Calculated properties

PBEsol gives Gd_i[0] in rhombohedral GdOF (24-atom cell, chemical potentials of the pure elements) a formation energy of 5.19 eV.
PBE predicts that V_O[0] (6-fold site) in hexagonal La2O3 (30-atom supercell) has a calculated widest band gap in the vicinity of the Fermi level of 3.080 eV and a calculated energy gap between occupied and unoccupied states of 0.454 eV. As measured, undoped La2O3 (P-3m1) has a band gap of 5.7 eV.
PBE+D3(BJ) predicts that a sheet of monoclinic GaTe [C2/m] (2 layers) (remark: doubtful: the k-mesh, or the interpolation on it, may be too coarse) has a VBM depth below vacuum of 4.84 eV. Experimentally, GaTe (C2/m) has an ionisation energy of 4.95 eV.
PBEsol gives C14 ScOs2(10-10) (8.9 Å slab) a workfunction of 3.77 eV.
MACE-MPA-0 (machine-learned potential) gives Mn_Al (site 2 of 3) in ordered Ga0.5Al0.5N [P3m1] (1 of 12 replaced) a substitution energy of 3.22 eV.
LDA predicts that zinc-blende CuCl(110) [F-43m] (9.4 Å slab) has a VBM depth below vacuum of 5.55 eV.
PBE predicts that BaAl4(100) [I4/mmm] (11.4 Å slab) has a mean nearest-neighbor separation of 2.860 Å, a geometric slab thickness excluding atomic radii of 9.366 Å and a shortest nearest-neighbor distance of 2.670 Å.
LDA gives half-Heusler TiPtGe(110) (8.4 Å slab) (remark: doubtful: it includes the strain energy of another functional's geometry) a surface energy σ of 2.26 J m⁻².
rSCAN predicts that WMo2 [P-3m1] ((0001) biaxial strain ε = +1.2% (a {111} plane of the underlying cubic structure)) has a N(E) within ~0.4 eV of E_F of 0.558 states/eV per atom.
LDA predicts that C_N (next to 3 Ge) in ordered Ge1.5Si1.5N4 [P-6] (1 of 16 replaced) (remark: doubtful: it includes the strain energy of another functional's geometry) has a substitution energy of 3.58 eV.
PBEsol predicts that V_Cr[0] (site 1 of 2) in MoCr3B4 [Amm2] (24-atom cell, chemical potentials of the pure elements) has a formation energy of 2.58 eV.
LDA gives GaAlAsBi [R3m] (remark: without LO-TO splitting) a highest optical phonon frequency at Γ of 348 cm⁻¹.
PW91 gives the (100) surface of ZrO2 [P42/nmc] (5.4 Å film) a VBM depth below vacuum of 4.62 eV.
LDA gives P_As[0] in ordered AlP0.5As0.5 [Cm] (-3.6% biaxial strain in the (11-20) plane (cubic {110}), 36-atom supercell) a calculated widest band gap in the vicinity of the Fermi level of 0.714 eV and a calculated energy gap between occupied and unoccupied states of 0.714 eV.
PBE predicts that InGaZnO4(11-20) [R3m] (6.7 Å slab) has a VBM depth below vacuum of 6.33 eV.
PBEsol gives Ta3TiGe2Si6 [C2] (remark: doubtful: the average over energy may be far from the value at the Fermi level itself, and can even change the other way) a N(E) within ~0.4 eV of E_F of 0.342 states/eV per atom.
r2SCAN predicts that a sheet of H2NiO2 [P-3m1] (3 layers) has an electron affinity χ of 0.79 eV.
PBE0 predicts that a neutral Al vacancy (site 2 of 2) in ScGaAlN3 [P3m1] (36-atom cell) (remark: doubtful: the moment doesn't fit the electron count, so bands are partly filled on this k-mesh) has a calculated widest band gap in the vicinity of the Fermi level of 2.684 eV, a calculated energy gap between occupied and unoccupied states of 0.000 eV, a M_tot per cell of 2 μB and a maximum local spin moment of 0.347 μB.
SevenNet-0 (machine-learned potential) gives ScCu3In2O6 [C2/m] a minimum optical phonon frequency ω_min at the Γ point (imaginary modes negative) of 49.75 cm⁻¹.
r2SCAN+D3(BJ)+SOC predicts that ThRu2Ge2(100) [I4/mmm] (8.5 Å slab) has a workfunction of 4.26 eV.
r2SCAN+rVV10 predicts that a neutral Ni-on-Zr antisite in AuBe5-type ZrNi5 [F-43m] (24-atom cell) (remark: doubtful) has a N(E) within ~0.4 eV of E_F of 1.027 states/eV per atom and a spin polarization around the Fermi energy of -57.32 %.
PBE predicts that BeCdSn2P4(100) [I-4] (8.5 Å slab) has a VBM depth below vacuum of 4.82 eV.
PBE predicts that B_Te[0] in a sheet of B2S2Te (35-atom supercell) has a vertical distance between the top and bottom atoms of 6.566 Å, an average nearest-neighbor outward relaxation at the defect site of -0.866 Å and a maximum change in position of a host atom of 1.148 Å.
LDA gives Pb substituting for Al (site 3 of 5) in WMoAl10 [P312] (1 in 30) a N(E) within ~0.4 eV of E_F of 0.203 states/eV per atom.